Calculated properties

binary-encounter-Bethe (BEB) theory on Hartree-Fock orbitals with an ωB97M-V threshold run on gaseous InMe(tBu), name: (tert-butyl)(methyl)indium (remark: not checked against measurements) finished: total ionisation cross section σ_ion for 8 eV electrons = 0.325 Å², total ionisation cross section σ_ion for 10 eV electrons = 1.00 Å², total ionisation cross section σ_ion for 12 eV electrons = 1.72 Å², total ionisation cross section σ_ion for 15 eV electrons = 3.36 Å², total ionisation cross section σ_ion for 20 eV electrons = 7.32 Å², total ionisation cross section σ_ion for 30 eV electrons = 12.9 Å²
binary-encounter-Bethe (BEB) theory on Hartree-Fock orbitals with an ωB97M-V threshold run on gaseous ReMe3, name: trimethylrhenium (remark: not checked against measurements; Hartree-Fock's electronic state may differ from DFT's) finished: total ionisation cross section σ_ion for 8 eV electrons = 0.231 Å², total ionisation cross section σ_ion for 10 eV electrons = 0.670 Å², total ionisation cross section σ_ion for 12 eV electrons = 1.38 Å², total ionisation cross section σ_ion for 15 eV electrons = 2.95 Å², total ionisation cross section σ_ion for 20 eV electrons = 6.55 Å², total ionisation cross section σ_ion for 30 eV electrons = 11.2 Å²
binary-encounter-Bethe (BEB) theory on Hartree-Fock orbitals with an ωB97M-V threshold run on gaseous WO(NH2)2, name: diamidooxotungsten (remark: not checked against measurements; Hartree-Fock's electronic state may differ from DFT's) finished: total ionisation cross section σ_ion for 8 eV electrons = 0.210 Å², total ionisation cross section σ_ion for 10 eV electrons = 0.766 Å², total ionisation cross section σ_ion for 12 eV electrons = 1.28 Å², total ionisation cross section σ_ion for 15 eV electrons = 2.47 Å², total ionisation cross section σ_ion for 20 eV electrons = 4.71 Å², total ionisation cross section σ_ion for 30 eV electrons = 8.00 Å²
binary-encounter-Bethe (BEB) theory on Hartree-Fock orbitals with an ωB97M-V threshold run on gaseous HfCpF, name: (cyclopentadienyl)fluorohafnium (remark: not checked against measurements; its ionization threshold is unsure; Hartree-Fock's electronic state may differ from DFT's; spin-contaminated) finished: total ionisation cross section σ_ion for 8 eV electrons = 0.413 Å², total ionisation cross section σ_ion for 10 eV electrons = 1.29 Å², total ionisation cross section σ_ion for 12 eV electrons = 2.55 Å², total ionisation cross section σ_ion for 15 eV electrons = 4.11 Å², total ionisation cross section σ_ion for 20 eV electrons = 7.18 Å², total ionisation cross section σ_ion for 30 eV electrons = 11.7 Å²
binary-encounter-Bethe (BEB) theory on Hartree-Fock orbitals with an ωB97M-V threshold run on gaseous SiH2(NHtBu), name: (tert-butylamido)dihydridosilicon (remark: not checked against measurements) finished: total ionisation cross section σ_ion for 8 eV electrons = 0.189 Å², total ionisation cross section σ_ion for 10 eV electrons = 0.565 Å², total ionisation cross section σ_ion for 12 eV electrons = 1.00 Å², total ionisation cross section σ_ion for 15 eV electrons = 2.35 Å², total ionisation cross section σ_ion for 20 eV electrons = 5.97 Å², total ionisation cross section σ_ion for 30 eV electrons = 11.4 Å²
binary-encounter-Bethe (BEB) theory on Hartree-Fock orbitals with an ωB97M-V threshold run on gaseous RhH(chd), name: (1,3-cyclohexadiene)hydridorhodium (remark: not checked against measurements; Hartree-Fock's electronic state may differ from DFT's) finished: total ionisation cross section σ_ion for 8 eV electrons = 0.163 Å², total ionisation cross section σ_ion for 10 eV electrons = 0.749 Å², total ionisation cross section σ_ion for 12 eV electrons = 1.88 Å², total ionisation cross section σ_ion for 15 eV electrons = 4.10 Å², total ionisation cross section σ_ion for 20 eV electrons = 8.23 Å², total ionisation cross section σ_ion for 30 eV electrons = 14.3 Å²
binary-encounter-Bethe (BEB) theory on Hartree-Fock orbitals with an ωB97M-V threshold run on gaseous Zr(OEt)3, name: triethoxozirconium (remark: not checked against measurements; Hartree-Fock's electronic state may differ from DFT's) finished: total ionisation cross section σ_ion for 8 eV electrons = 0.518 Å², total ionisation cross section σ_ion for 10 eV electrons = 0.958 Å², total ionisation cross section σ_ion for 12 eV electrons = 1.44 Å², total ionisation cross section σ_ion for 15 eV electrons = 3.38 Å², total ionisation cross section σ_ion for 20 eV electrons = 8.34 Å², total ionisation cross section σ_ion for 30 eV electrons = 16.1 Å²
binary-encounter-Bethe (BEB) theory on Hartree-Fock orbitals with an ωB97M-V threshold run on gaseous B(OiPr)2, name: diisopropoxoboron (remark: not checked against measurements) finished: total ionisation cross section σ_ion for 8 eV electrons = 0.0780 Å², total ionisation cross section σ_ion for 10 eV electrons = 0.341 Å², total ionisation cross section σ_ion for 12 eV electrons = 0.580 Å², total ionisation cross section σ_ion for 15 eV electrons = 1.68 Å², total ionisation cross section σ_ion for 20 eV electrons = 5.67 Å², total ionisation cross section σ_ion for 30 eV electrons = 12.2 Å²
binary-encounter-Bethe (BEB) theory on Hartree-Fock orbitals with an ωB97M-V threshold run on gaseous ZnEt(NiPr2), name: (diisopropylamido)(ethyl)zinc (remark: not checked against measurements) finished: total ionisation cross section σ_ion for 8 eV electrons = 0.166 Å², total ionisation cross section σ_ion for 10 eV electrons = 0.631 Å², total ionisation cross section σ_ion for 12 eV electrons = 1.32 Å², total ionisation cross section σ_ion for 15 eV electrons = 3.39 Å², total ionisation cross section σ_ion for 20 eV electrons = 9.01 Å², total ionisation cross section σ_ion for 30 eV electrons = 17.4 Å²
binary-encounter-Bethe (BEB) theory on Hartree-Fock orbitals with an ωB97M-V threshold run on gaseous Sc(MeCp), name: (methylcyclopentadienyl)scandium (remark: not checked against measurements; Hartree-Fock's electronic state may differ from DFT's) finished: total ionisation cross section σ_ion for 8 eV electrons = 1.71 Å², total ionisation cross section σ_ion for 10 eV electrons = 3.14 Å², total ionisation cross section σ_ion for 12 eV electrons = 4.59 Å², total ionisation cross section σ_ion for 15 eV electrons = 6.41 Å², total ionisation cross section σ_ion for 20 eV electrons = 9.80 Å², total ionisation cross section σ_ion for 30 eV electrons = 14.4 Å²
binary-encounter-Bethe (BEB) theory on Hartree-Fock orbitals with an ωB97M-V threshold run on gaseous B(NMe3), name: (trimethylamine)boron (remark: not checked against measurements) finished: total ionisation cross section σ_ion for 8 eV electrons = 1.11 Å², total ionisation cross section σ_ion for 10 eV electrons = 2.03 Å², total ionisation cross section σ_ion for 12 eV electrons = 2.87 Å², total ionisation cross section σ_ion for 15 eV electrons = 3.86 Å², total ionisation cross section σ_ion for 20 eV electrons = 6.24 Å², total ionisation cross section σ_ion for 30 eV electrons = 9.97 Å²
binary-encounter-Bethe (BEB) theory on Hartree-Fock orbitals with an ωB97M-V threshold run on gaseous Ni(MeCp)(allyl), name: (allyl)(methylcyclopentadienyl)nickel (remark: not checked against measurements; its ionization threshold is unsure; Hartree-Fock's electronic state may differ from DFT's) finished: total ionisation cross section σ_ion for 8 eV electrons = 0.297 Å², total ionisation cross section σ_ion for 10 eV electrons = 1.13 Å², total ionisation cross section σ_ion for 12 eV electrons = 2.16 Å², total ionisation cross section σ_ion for 15 eV electrons = 3.94 Å², total ionisation cross section σ_ion for 20 eV electrons = 7.89 Å², total ionisation cross section σ_ion for 30 eV electrons = 14.2 Å²
binary-encounter-Bethe (BEB) theory on Hartree-Fock orbitals with an ωB97M-V threshold run on gaseous Ti(NMe2)(OH), name: (dimethylamido)(hydroxo)titanium (remark: not checked against measurements; Hartree-Fock's electronic state may differ from DFT's) finished: total ionisation cross section σ_ion for 8 eV electrons = 0.267 Å², total ionisation cross section σ_ion for 10 eV electrons = 0.696 Å², total ionisation cross section σ_ion for 12 eV electrons = 1.25 Å², total ionisation cross section σ_ion for 15 eV electrons = 2.50 Å², total ionisation cross section σ_ion for 20 eV electrons = 5.18 Å², total ionisation cross section σ_ion for 30 eV electrons = 9.16 Å²
binary-encounter-Bethe (BEB) theory on Hartree-Fock orbitals with an ωB97M-V threshold run on gaseous SiH(SiH3)2, name: hydridobis(silyl)silicon (remark: not checked against measurements) finished: total ionisation cross section σ_ion for 8 eV electrons = 0.0236 Å², total ionisation cross section σ_ion for 10 eV electrons = 0.419 Å², total ionisation cross section σ_ion for 12 eV electrons = 0.996 Å², total ionisation cross section σ_ion for 15 eV electrons = 2.83 Å², total ionisation cross section σ_ion for 20 eV electrons = 6.15 Å², total ionisation cross section σ_ion for 30 eV electrons = 10.4 Å²
binary-encounter-Bethe (BEB) theory on Hartree-Fock orbitals with an ωB97M-V threshold run on gaseous Rh(Me-amd)(CO), name: carbonyl(N,N'-dimethylacetamidinato)rhodium (remark: not checked against measurements; Hartree-Fock's electronic state may differ from DFT's) finished: total ionisation cross section σ_ion for 8 eV electrons = 0.167 Å², total ionisation cross section σ_ion for 10 eV electrons = 0.745 Å², total ionisation cross section σ_ion for 12 eV electrons = 1.69 Å², total ionisation cross section σ_ion for 15 eV electrons = 3.60 Å², total ionisation cross section σ_ion for 20 eV electrons = 7.86 Å², total ionisation cross section σ_ion for 30 eV electrons = 14.7 Å²
binary-encounter-Bethe (BEB) theory on Hartree-Fock orbitals with an ωB97M-V threshold run on gaseous TiCp(OH)2, name: (cyclopentadienyl)dihydroxotitanium (remark: not checked against measurements; Hartree-Fock's electronic state may differ from DFT's) finished: total ionisation cross section σ_ion for 8 eV electrons = 0.294 Å², total ionisation cross section σ_ion for 10 eV electrons = 0.966 Å², total ionisation cross section σ_ion for 12 eV electrons = 1.80 Å², total ionisation cross section σ_ion for 15 eV electrons = 3.32 Å², total ionisation cross section σ_ion for 20 eV electrons = 6.78 Å², total ionisation cross section σ_ion for 30 eV electrons = 12.1 Å²
binary-encounter-Bethe (BEB) theory on Hartree-Fock orbitals with an ωB97M-V threshold run on gaseous Zr(NEt2), name: (diethylamido)zirconium (remark: not checked against measurements; Hartree-Fock's electronic state may differ from DFT's; a ground state's spin is unsure) finished: total ionisation cross section σ_ion for 8 eV electrons = 1.67 Å², total ionisation cross section σ_ion for 10 eV electrons = 3.12 Å², total ionisation cross section σ_ion for 12 eV electrons = 4.47 Å², total ionisation cross section σ_ion for 15 eV electrons = 6.38 Å², total ionisation cross section σ_ion for 20 eV electrons = 9.99 Å², total ionisation cross section σ_ion for 30 eV electrons = 14.8 Å²
binary-encounter-Bethe (BEB) theory on Hartree-Fock orbitals with an ωB97M-V threshold run on gaseous MoI, name: molybdenum monoiodide (remark: not checked against measurements; its ionization threshold is unsure; Hartree-Fock's electronic state may differ from DFT's) finished: total ionisation cross section σ_ion for 8 eV electrons = 0.0390 Å², total ionisation cross section σ_ion for 10 eV electrons = 0.970 Å², total ionisation cross section σ_ion for 12 eV electrons = 2.61 Å², total ionisation cross section σ_ion for 15 eV electrons = 5.04 Å², total ionisation cross section σ_ion for 20 eV electrons = 7.85 Å², total ionisation cross section σ_ion for 30 eV electrons = 10.7 Å²
binary-encounter-Bethe (BEB) theory on Hartree-Fock orbitals with an ωB97M-V threshold run on gaseous Zr(NMe2)3, name: tris(dimethylamido)zirconium (remark: not checked against measurements; Hartree-Fock's electronic state may differ from DFT's) finished: total ionisation cross section σ_ion for 8 eV electrons = 0.943 Å², total ionisation cross section σ_ion for 10 eV electrons = 1.83 Å², total ionisation cross section σ_ion for 12 eV electrons = 3.11 Å², total ionisation cross section σ_ion for 15 eV electrons = 5.59 Å², total ionisation cross section σ_ion for 20 eV electrons = 11.3 Å², total ionisation cross section σ_ion for 30 eV electrons = 19.8 Å²
binary-encounter-Bethe (BEB) theory on Hartree-Fock orbitals with an ωB97M-V threshold run on gaseous Si(SiMe3)F2, name: difluoro(trimethylsilyl)silicon (remark: not checked against measurements) finished: total ionisation cross section σ_ion for 8 eV electrons = 0.0677 Å², total ionisation cross section σ_ion for 10 eV electrons = 0.385 Å², total ionisation cross section σ_ion for 12 eV electrons = 0.696 Å², total ionisation cross section σ_ion for 15 eV electrons = 1.77 Å², total ionisation cross section σ_ion for 20 eV electrons = 4.97 Å², total ionisation cross section σ_ion for 30 eV electrons = 10.2 Å²
binary-encounter-Bethe (BEB) theory on Hartree-Fock orbitals with an ωB97M-V threshold run on gaseous CuCp(OH2), name: aqua(cyclopentadienyl)copper (remark: not checked against measurements; Hartree-Fock's electronic state may differ from DFT's) finished: total ionisation cross section σ_ion for 8 eV electrons = 0.476 Å², total ionisation cross section σ_ion for 10 eV electrons = 1.43 Å², total ionisation cross section σ_ion for 12 eV electrons = 2.25 Å², total ionisation cross section σ_ion for 15 eV electrons = 3.75 Å², total ionisation cross section σ_ion for 20 eV electrons = 6.62 Å², total ionisation cross section σ_ion for 30 eV electrons = 11.3 Å²
binary-encounter-Bethe (BEB) theory on Hartree-Fock orbitals with an ωB97M-V threshold run on gaseous HfMeF, name: fluoro(methyl)hafnium (remark: not checked against measurements; Hartree-Fock's electronic state may differ from DFT's; the spin-orbit correction may lower a closed shell slightly too much) finished: total ionisation cross section σ_ion for 8 eV electrons = 0.335 Å², total ionisation cross section σ_ion for 10 eV electrons = 1.17 Å², total ionisation cross section σ_ion for 12 eV electrons = 1.92 Å², total ionisation cross section σ_ion for 15 eV electrons = 2.96 Å², total ionisation cross section σ_ion for 20 eV electrons = 4.79 Å², total ionisation cross section σ_ion for 30 eV electrons = 7.14 Å²
binary-encounter-Bethe (BEB) theory on Hartree-Fock orbitals with an ωB97M-V threshold run on gaseous Mo(dmae), name: (2-dimethylaminoethoxo)molybdenum (remark: not checked against measurements; Hartree-Fock's electronic state may differ from DFT's) finished: total ionisation cross section σ_ion for 8 eV electrons = 0.966 Å², total ionisation cross section σ_ion for 10 eV electrons = 1.69 Å², total ionisation cross section σ_ion for 12 eV electrons = 2.63 Å², total ionisation cross section σ_ion for 15 eV electrons = 4.40 Å², total ionisation cross section σ_ion for 20 eV electrons = 8.04 Å², total ionisation cross section σ_ion for 30 eV electrons = 13.6 Å²
binary-encounter-Bethe (BEB) theory on Hartree-Fock orbitals with an ωB97M-V threshold run on gaseous Ti(NH3), name: amminetitanium (remark: not checked against measurements; Hartree-Fock's electronic state may differ from DFT's) finished: total ionisation cross section σ_ion for 8 eV electrons = 3.26 Å², total ionisation cross section σ_ion for 10 eV electrons = 4.93 Å², total ionisation cross section σ_ion for 12 eV electrons = 6.10 Å², total ionisation cross section σ_ion for 15 eV electrons = 7.27 Å², total ionisation cross section σ_ion for 20 eV electrons = 8.46 Å², total ionisation cross section σ_ion for 30 eV electrons = 9.58 Å²